First-principles data

Ag2Ir3O8 (C2/m) was studied in DFT-r2SCAN, where its total DOS at the Fermi energy calculated with SOC equals 0.61 per eV per atom. MoNiPt (Imm2) was studied in DFT-r2SCAN (remark: metallic, and in good metals electrons carry most of the heat), where its B/G ratio equals 2.33, its longitudinal wave speed cL equals 5.54 km/s, its speed of sound (transverse waves) equals 2.90 km/s, its Debye-averaged speed of sound equals 3.24 km/s, its Debye temperature equals 403 K and its minimum phonon thermal conductivity equals 1.1 W/(m·K). Within r²SCAN+rVV10, cesium bismuth antimonide (Cs₂BiSb₂) (Fmmm, #69) is found to have an atomic volume of 48 Å³ per atom. the Ba-In compound Ba₄In₃ (R3̄, #148) was studied in DFT-r2SCAN, where its enthalpy of formation equals -0.5 eV per atom.